Simulation summary

[r²SCAN+rVV10] RuO₂(110), bare before modification, with each of 0.9 O per nm² replaced by 2 Cl, 1.18 nm² cell (remark: from a provisional projection): mean Cl-Ru ICOHP (added Cl bonded to 2 Ru) = -2.72 eV, mean Cl-Ru bond order ICOBI (added Cl bonded to 2 Ru) = 0.42
[r²SCAN+rVV10] Ru(0001) precovered with 1/4 ML O in hcp hollow sites (2×2) after adsorption of 7.9 Cl atoms per nm², 1.01 nm² cell (remark: from a provisional projection): mean Cl-Ru ICOHP (added Cl bonded to 1 Ru) = -3.39 eV, mean Cl-Ru bond order ICOBI (added Cl bonded to 1 Ru) = 0.51
[r²SCAN+rVV10] Cl-covered RuAl(110) at a coverage of 4.0 Cl atoms/nm², starting from the clean surface, 1.00 nm² cell (remark: from a provisional projection; r2SCAN+rVV10's magnetism here may be an artefact): mean Cl-Ru ICOHP (added Cl bonded to 1 Al and 2 Ru) = -1.58 eV, mean Cl-Ru bond order ICOBI (added Cl bonded to 1 Al and 2 Ru) = 0.25, mean Cl-Al ICOHP (added Cl bonded to 1 Al and 2 Ru) = -4.16 eV, mean Cl-Al bond order ICOBI (added Cl bonded to 1 Al and 2 Ru) = 0.49